Calculated properties

At the vdW-DF2 level, RuO4/(2×2)-O/Ir(111) with a quarter monolayer of fcc-site O (molecularly adsorbed at 0.98 per nm²) (remark: a bond of the surface opens) shows a shortest bond from adsorbate O to surface Ir of 2.01 Å.

According to r2SCAN+rVV10, oxygen adatom on the clean IrO2 (110) surface (θ = 0.83 nm⁻²) (remark: the thin slab distorts) has a shortest bond from adsorbate O to surface Ir of 1.76 Å.